Simulation summary

[r2SCAN+rVV10] amorphous phase of In₂O₃, reaction In-O + H2S → In-SH + H-O of one molecule with one In-O bond, product state at one 2.12 Å bond chosen for a low-energy transition state, attacked In bonded to 6 O, leaving O bonded to 3 In at 93° and 102° to that bond (remark: a learned potential made the glass; other bonds change too; the molecule falls apart with no barrier): distance from the attacked In to the leaving O = 3.83 Å, distance from the attacked In to the molecule's S = 2.56 Å, distance from the molecule's S to the transferred H = 2.11 Å, distance from the leaving O to the transferred H = 0.98 Å